Simulation summary

Bi1 P1 Ti2 in No. 194, Te atom occupying a P lattice site (TeP), 1/8 substitution
functional: PBEsol
energy of substitution: 1.9 eV

zirconium tantalum carbide ZrTa<sub>3</sub>C<sub>4</sub> in No. 166, neutral interstitial O (O<sub>i</sub>), 32 atoms/cell
functional: r²SCAN
mean density of states in a window of roughly ±0.4 eV centred on E<sub>F</sub>: 0.270 states/eV per atom

manganese aluminum gallium germanide Mn<sub>2</sub>AlGaGe<sub>2</sub> in No. 74
functional: PBEsol
magnetic moment: 0.5 μB/atom

yttrium nickel palladium arsenide Y<sub>2</sub>NiPdAs<sub>2</sub> in No. 26
functional: PBEsol
E<sub>f</sub>: -1.2 eV atom⁻¹

MgZr6Sn in P-6m2, Ga substituting for Sn, 1 in 6
functional: N12
mean density of states in a window of roughly ±0.4 eV centred on E<sub>F</sub>: 0.983 states/eV per atom

gadolinium copper oxide GdCu<sub>2</sub>O<sub>4</sub> in No. 88, Br atom occupying an O lattice site (BrO), 1/16 substitution
functional: PBEsol
length of lattice vector a: 5.792 Å
lattice parameter c: 9.731 Å
avg. dopant–NN distance (2 neighbors): 2.276 Å
volume change per atom: 6.345 %

strontium iridium indium oxide Sr<sub>2</sub>IrInO<sub>6</sub> in No. 12, neutral vacant O site (VO) (4-fold site), 30-atom simulation cell, with respect to the elemental phases
functional: r²SCAN
defect formation energy: 3.5 eV

intermetallic CsIn<sub>3</sub> in No. 22, neutral vacant Cs site (VCs) (16-fold site), 24-atom host supercell, In-rich regime
functional: r2SCAN+SOC
remark: doubtful: it includes the strain energy of another functional's geometry
defect formation energy: 0.2 eV

Br1 Ga2 I1 Te2 in No. 8
functional: Hartree-Fock
calculated largest E<sub>g</sub> near the Fermi energy: 7.402 eV
calculated energy gap between occupied and unoccupied states: 7.402 eV

Ge2 Mo1 Si2 W1 in No. 123, (110)-oriented surface, slab thickness = 6.9 Å
functional: PBEsol
mean density of states in a window of roughly ±0.2 eV centred on E<sub>F</sub>: 0.737 states/eV per atom

intermetallic Ru<sub>3</sub>Pt<sub>2</sub>Ni in No. 8, (010)-oriented surface, slab thickness = 5.4 Å
functional: HSE06
magnetic moment: 0.9 μB/atom

α-arsenic tritelluride in No. 12, vanadium atom occupying a Te lattice site (site 1 of 3), 16.7% V doping
functional: LDA
remark: doubtful: the moment doesn't fit the electron count, so bands are partly filled on this k-mesh
calculated energy gap between occupied and unoccupied states: 0.000 eV

intermetallic WCo<sub>2</sub>Ni in No. 119, (100)-oriented surface, slab thickness = 5.3 Å
functional: PBEsol
surface energy σ: 3.4 J/m²

intermetallic Zr<sub>6</sub>AuSn<sub>2</sub> in No. 157, neutral Sn on the Zr site (SnZr) (4-fold site), 27-atom simulation cell, with respect to the elemental phases
functional: rMS-RPBEl
remark: doubtful: it includes the strain energy of another functional's geometry
defect formation energy: 0.1 eV

zirconium nitride Zr<sub>4</sub>N<sub>3</sub> in No. 139, (100)-oriented surface, slab thickness = 6.8 Å
functional: HSEsol
remark: doubtful: it includes the strain energy of another functional's geometry
surface energy σ: 1.8 J/m²

intermetallic LaRh<sub>3</sub> in No. 12, Pt atom occupying a Rh lattice site (PtRh) (site 3 of 3), 1/27 substitution
functional: r²SCAN
energy of substitution: -0.8 eV